Simulation summary

crystal; symmetry; theory; result
orthorhombic CrNbO4; Cmmm, #65; DFT-PBE; "density 5.255 g/cm³; mean distance to the nearest neighbour 1.993 Å; lattice constant a 6.514 Å; lattice constant b 6.630 Å; lattice constant c 3.057 Å; mean distance from the Nb site to its 6 nearest neighbours 2.001 Å"
orthorhombic SrInPb; Pnma, #62; DFT-PBEsol; "density 7.342 g/cm³; mean distance to the nearest neighbour 3.170 Å; lattice constant a 7.869 Å; lattice constant b 4.853 Å; lattice constant c 9.705 Å; mean distance from the Pb site to its 9 nearest neighbours 3.319 Å"
tetragonal KIrMnAs2; I-4m2, #119; DFT-PBEsol; "density 7.071 g/cm³; mean distance to the nearest neighbour 2.611 Å; lattice constant a 3.865 Å; lattice constant c 13.71 Å; mean distance from the Ir site to its 4 nearest neighbours 2.423 Å"
rhombohedral Mg5S3Se2; R3m, #160; DFT-PBE; "density 2.543 g/cm³; mean distance to the nearest neighbour 2.489 Å; lattice constant a 4.107 Å; lattice constant c 50.39 Å; mean distance from the Mg site to its 4 nearest neighbours 2.517 Å"
Ge3Hf3N8; R-3m; DFT-PBEsol; "density 8.827 g/cm³; mean distance to the nearest neighbour 1.973 Å; lattice constant a 6.153 Å; lattice constant c 14.90 Å; mean distance from the Hf site to its 6 nearest neighbours 2.154 Å"
hexagonal Hf6VSiC4; P-6m2, #187; DFT (r2SCAN); "density 11.26 g/cm³; mean distance to the nearest neighbour 2.366 Å; lattice constant a 3.264 Å; lattice constant c 19.15 Å; mean distance from the Hf site to its first shell of neighbours 2.290 Å"
rhombohedral BaAl2ZrO6; R32, #155; DFT-PBEsol; "density 5.801 g/cm³; mean distance to the nearest neighbour 1.996 Å; lattice constant a 5.349 Å; lattice constant c 13.12 Å; mean distance from the Ba site to its 3 nearest neighbours 2.501 Å"
hexagonal Mn2PbP2; P6_3/mmc, #194; rev-vdW-DF2; "density 7.668 g/cm³; mean distance to the nearest neighbour 2.387 Å; lattice constant a 3.193 Å; lattice constant c 18.59 Å; mean distance from the Pb site to its 6 nearest neighbours 2.887 Å"